DFT results

With PBEsol ΔSCF on HSE06 geometries, we obtain for a Si atom (bonded to 4 C at 1.83 to 1.89 Å; 1.8 Å from the defect's centre; 1.4 Å into the 4H-SiC from the interface at the C face (000-1) of 4H-SiC) at a C dangling bond (backed by three Si) (charge 0; spin moment 1 μB; 1.0 Å into the 4H-SiC from the interface at the C face (000-1) of 4H-SiC) in a stack of SiO2 on the polar faces of 4H-SiC (model 3) (remark: atoms' shifts narrowly missed their lab check; one small model of the interface; the frozen core made Si's shifts 12% too large in test molecules) an initial-state part of the Si 2p shift (relative to the mean line inside the 4H-SiC without the defect) of -0.34 eV and a final-state (screening) part of the Si 2p shift (relative to the mean line inside the 4H-SiC without the defect) of 0.06 eV.